GaMe3 adsorbed on hydroxylated monoclinic HfO2(-111), with 2.3 terminal OH and 2.3 bridging OH per nm², coverage 0.76 × 10¹⁴ cm⁻², molecular state | r²SCAN+rVV10 | deformation energy of the surface 0.27 eV | deformation energy of the adsorbate 0.40 eV | interaction energy of the deformed adsorbate and surface -2.01 eV | nonlocal dispersion term of the adsorption energy -0.41 eV
ZrCp(NMe2)3 adsorbed on fluorinated α-Al2O3(0001), with 15.3 bridging F per nm², coverage 0.73 × 10¹⁴ cm⁻², molecular state | r²SCAN+rVV10 | deformation energy of the surface 0.00 eV | deformation energy of the adsorbate 0.07 eV | interaction energy of the deformed adsorbate and surface -0.66 eV | nonlocal dispersion term of the adsorption energy -0.55 eV
AlMe3 adsorbed on amorphous SiO2 with 4.1 F per nm², coverage 0.69 × 10¹⁴ cm⁻², molecular state | r²SCAN+rVV10 (remark: one small patch, and a learned potential made the glass; the surface is metastable, as it has a lower form; at best metastable, as a reacted form is lower in r2SCAN+rVV10) | deformation energy of the surface 0.04 eV | deformation energy of the adsorbate 0.06 eV | interaction energy of the deformed adsorbate and surface -0.69 eV | nonlocal dispersion term of the adsorption energy -0.33 eV
SiMe3(OH) adsorbed on TiN(111), with a full layer of NH in the places of the next N, coverage 1.08 per nm², intact | r²SCAN+rVV10 (remark: an idealized termination) | deformation energy of the surface 0.06 eV | deformation energy of the adsorbate 0.01 eV | interaction energy of the deformed adsorbate and surface -0.72 eV | nonlocal dispersion term of the adsorption energy -0.35 eV